DFT results

We ran r²SCAN on CsPu3O9 in Cmmm and found that its ΔE$_{f}$ is -2.66 eV atom⁻¹.
We ran r²SCAN+rVV10 on Rb6InS4 in P63mc and found that its ΔE$_{f}$ is -1.19 eV atom⁻¹.
When C15 HfV$_{2}$ is calculated with r²SCANh, the ΔE$_{f}$ is -0.06 eV atom⁻¹.